Task: estimate the LDA result for CdBe₃S₃Se [No. 25] (-3% uniaxial strain along [100]) (remark: without LO-TO splitting).
Answer: top zone-centre optical mode 638 1/cm

Q: What does BLYP give for Sc₂RuCd₂ [No. 139] (remark: doubtful: it relaxed to a cell whose proportions differ from the given one's by over 8%)?
A: The enthalpy of formation is -0.46 eV per atom.

Task: estimate the HSE06 result for Al2C [P-3m1] (on the lattice of Al2B).
Answer: density of states within about 0.2 eV of the Fermi energy 0.314 states/eV per atom

Task: estimate the r2SCAN result for MgCuTe2 [Amm2] (on the lattice of MgAgTe2).
Answer: density of states within about 0.2 eV of the Fermi energy 0.484 states/eV per atom, mean carrier speed at the Fermi energy 4.575 10⁵ m/s, Drude ħω_p (rms average over x, y and z) 3.438 eV and ρ_0λ averaged over transport directions 22.67 10⁻¹⁶ Ω m²

Task: estimate the PET-OMAD-S (machine-learned potential) result for Zr₃Se₂S [No. 155].
Answer: enthalpy of formation -1.57 eV per atom

Task: estimate the PET-OMAD-S (machine-learned potential) result for ordered Al₀.₂₅Ga₀.₇₅N [No. 221].
Answer: mean atomic volume 9.2 Å^3/atom

Q: What does PBEsol give for SrThBr6 [R-3] (+1% biaxial strain in the (0001) plane)?
A: The mean atomic volume is 37.0 Å^3/atom.

Q: What does HSE06 give for Sc3Pd2Cu [P4/mmm]?
A: The c33 is 176.3 GPa, the c44 is 44.52 GPa, the Poisson's ratio (Hill) is 0.298, the isotropic aggregate V_P is 5.199 km s⁻¹, the aggregate shear-wave velocity V_S is 2.789 km s⁻¹ and the Debye temperature Θ_D from the average sound velocity is 355.0 K.

Q: What does PET-MAD-S 1.6 (machine-learned potential) give for Ga5AgS8 [F-43m]?
A: The bulk modulus B is 83 GPa.

Task: estimate the r²SCAN+D3(BJ)+SOC result for WRhAl [No. 151].
Answer: mean atomic volume 14.4 Å^3/atom

Task: estimate the SevenNet-0 (machine-learned potential) result for TiIrRuSn [No. 119] (remark: doubtful: it relaxed to a cell whose proportions differ from the given one's by over 8%).
Answer: mean atomic volume 16.0 Å^3/atom

Q: What does MACE-MPA-0 (machine-learned potential) give for Hf₃Si₂ [No. 127] (-3% biaxial strain in the (110) plane)?
A: The mean atomic volume is 17.2 Å^3/atom.

Q: What does r2SCAN give for ordered YAl₀.₅Ga₀.₅WO₆ [No. 147]?
A: The static dielectric constant ε_0 is 16.9.

Task: estimate the r2SCAN result for LiTi₂C [No. 160].
Answer: lowest zone-centre optic mode frequency (negative when imaginary) 121.6 1/cm

Q: What does SG4 give for TiVGe [No. 129] (+2.4% shear strain between [001] and [110])?
A: The theoretical band gap is 0.00 eV.

Task: estimate the r2SCAN result for Ga₄AsBi₃ [No. 121] (on the lattice of Ga4AsSb3) (remark: without LO-TO splitting).
Answer: top zone-centre optical mode 259 1/cm